W(CO)6 on an initially clean (111) surface of Cu2O, coverage 0.81 per nm², intact
functional: r2SCAN+rVV10
remark: the surface is metastable, as it has a lower form; a bond of the surface opens
shortest bond from adsorbate W to surface Cu: 2.60 Å
shortest bond from adsorbate C to surface Cu: 1.97 Å
shortest bond from adsorbate O to surface Cu: 1.88 Å
shortest bond from adsorbate C to surface O: 1.33 Å
largest change in W-C bond length on adsorption: 0.290 Å
largest change in C-O bond length on adsorption: 0.136 Å